clean Ru(0001) surface, band of the C-C stretch of CH bonded to two C, Pt and Ru (mixed with the bend of CH bonded to two C, Pt and Ru; the lower in wavenumber of 2 such; 2 modes per cell) at the reacting site after the step Pt(MeCp)Me3 → C9H15Pt* + H* (Pt(MeCp)Me3 dissociates at a C-H bond of the ring's methyl), 1.0 nm² surface cell; GGA-PBEsol (remark: not checked against measurements; the product may have lower forms); IR intensity per cell with the field normal to the surface: 3.8 km/mol
clean 2×1-reconstructed Ge(001) surface, band of the Si-H stretch of SiH2 bonded to C and Ge (2 modes per cell) at the reacting site after the step SiH3CH3(g) → SiH2CH3* + H* (at the two atoms of one dimer (bare Ge and bare Ge)), 2.6 nm² surface cell; rev-vdW-DF2 (remark: not checked against measurements; the product may have lower forms); IR intensity per cell with the field normal to the surface: 27 km/mol
a-SiO2 with 4.1 surface OH sites per nm², band of the C-C stretch of CH bonded to two C and Hf (2 modes per cell) at the reacting site after the step O-H* + (O)2Hf(C5H5)(NMe2)* → (O)3Hf(C5H5)* + HNMe2 (earlier: HfCp(NMe2)3 binds at O-H and loses NMe2 as HNMe2, then the grafted group loses NMe2 as HNMe2 to another O-H), 1.5 nm² surface cell; r2SCAN+rVV10 (remark: not checked against measurements; one small patch, and a learned potential made the glass; the product may have lower forms); IR intensity per cell with the field normal to the surface: 0.0 km/mol
clean Mo(110) surface, band of the symmetric Si-C stretch of CH3 bonded to Mo and Si (one mode per cell) at the reacting site before the step Cl* + SiMe3* → SiMe3Cl (earlier: SiMe3Cl dissociates at its bond to Cl), 1.1 nm² surface cell; r2SCAN+rVV10 (remark: not checked against measurements); IR intensity per cell with the field normal to the surface: 3.2 km/mol
hydroxylated monoclinic HfO2(-111), with 2.3 terminal OH and 2.3 bridging OH per nm², band of the bend of OH bonded to two Hf (mixed with the bend of CH bonded to two C and Hf; one mode per cell) at the reacting site after the step O-H* + HfCp2Cl2 → O-Hf(C5H5)2Cl* + HCl, 1.3 nm² cell; GGA-PBEsol (remark: not checked against measurements; the product may have lower forms); IR intensity per cell with the field normal to the surface: 2.4 km/mol
β-Si3N4(0001) with NH2 and NH coverages of 6.0 and 6.0 nm⁻², band of the N-H stretch of weakly hydrogen-bonded NH bonded to Hf and Si (one mode per cell) at the reacting site before the step N-Hf(NH2)(NEtMe)2* + NH3 → N-Hf(NH2)2(NEtMe)* + HNEtMe (earlier: Hf(NEtMe)4 binds at N-H and loses NEtMe as HNEtMe, then NH3 replaces the grafted group's NEtMe with NH2, releasing HNEtMe), 1.5 nm² surface cell; r2SCAN+rVV10 (remark: not checked against measurements); IR intensity per cell with the field normal to the surface: 2.8 km/mol
a-InGaZnO4 with 6.9 surface OH sites per nm², band of the Ga-O stretch of OH bonded to Ga (the higher in wavenumber of 2 such; one mode per cell) at the reacting site before the step O-H* + TiCl4 → O-TiCl3* + HCl, 1.2 nm² surface cell; GGA-PBEsol (remark: not checked against measurements; one small patch, and a learned potential made the glass); IR intensity per cell with the field normal to the surface: 22 km/mol
Si(100)-(2×1) with coadsorbed NH2 and H (one pair per dimer, all NH2 along one edge of the dimer row), band of the symmetric N-H stretch of NH2 bonded to Hf and Si (one mode per cell) at the reacting site after the step N-H* + Hf(NEtMe)4 → N-Hf(NEtMe)3* + HNEtMe, 1.2 nm² surface cell; GGA-PBEsol (remark: not checked against measurements; the product may have lower forms); IR intensity per cell with the field normal to the surface: 1.4 km/mol
(-111) facet of monoclinic ZrO2 hydroxylated to 4.5 bridging OH sites per nm², band of the Hf-O stretch of O bonded to Hf and Zr (one mode per cell) at the reacting site after the step O-HfCl3* + H2O → O-HfCl2(OH)* + HCl (earlier: HfCl4 binds at O-H and loses Cl as HCl), 1.3 nm² surface cell; GGA-PBEsol (remark: not checked against measurements; the product may have lower forms); IR intensity per cell with the field normal to the surface: 0.5 km/mol
bare W(110), band of the skeletal bend at C bonded to two C, N and two W (mixed with the symmetric W-C stretch of C bonded to two C, N and two W; the 3rd highest in wavenumber of 3 such; one mode per cell) at the reacting site after the step aniline → NHPh* + H* (aniline dissociates at a bond to H), 1.1 nm² cell; r2SCAN+rVV10 (remark: not checked against measurements; the product may have lower forms); IR intensity per cell with the field normal to the surface: 0.2 km/mol
hydroxylated α-Al2O3(0001), with 15.3 bridging OH per nm², band of the antisymmetric Ru-C stretch of CH bonded to two C and Ru (2 modes per cell) at the reacting site after the step O-H* + RuCp2 → O-Ru(C5H5)* + CpH, 1.4 nm² cell; GGA-PBEsol (remark: not checked against measurements; the product may have lower forms; less sure, as it couples to atoms that were held; rough, from few k-points); in-plane infrared intensity I_x + I_y per cell: 22 km/mol
clean Si0.25Ge0.75(001)-2×1, band of the symmetric C-H stretch of CH3 bonded to Si (one mode per cell) at the reacting site after the step SiH3CH3(g) → SiH2CH3* + H* (at the two atoms of one dimer (bare Si and bare Si)), 2.5 nm² cell; GGA-PBEsol (remark: not checked against measurements; the product may have lower forms; rough, from few k-points); in-plane infrared intensity I_x + I_y per cell: 3.8 km/mol